Computed values

Compound & Symmetry & System & Method & Result \\
\hline
Ti2RhPtSi2 & P-6m2 & on the lattice of Ti2RhPtGa2 & DFT-LDA & density of electronic states g(E) within roughly 0.2 eV on either side of the Fermi level 0.603 states/eV per atom \\
Rh2ZnAl & Fm-3m & +2% uniaxial strain along [001] & HISS & density of electronic states g(E) within roughly 0.2 eV on either side of the Fermi level 0.201 states/eV per atom; mean Fermi velocity ⟨vF⟩ 10.81 10⁵ m/s; E_strain 3.902 meV per atom; axial stress under uniaxial loading (tensile positive) 4.875 GPa \\